When the (110) face of Fe<sub>2</sub>Sc<sub>3</sub>Mg (No. 123) (11.0 Å film) is calculated with hybrid DFT (HSE06), the calculated bandgap is 0.00 eV. When Co<sub>3</sub>Fe<sub>5</sub> (No. 139) is calculated with DFT (r2SCAN), the electronic DOS in a window of about ±0.2 eV centered on the Fermi energy is 0.278 states/eV per atom, the spin polarisation near the Fermi level is -4.62 % and the max. atomic spin moment m<sub>s</sub> is 2.957 Bohr magnetons.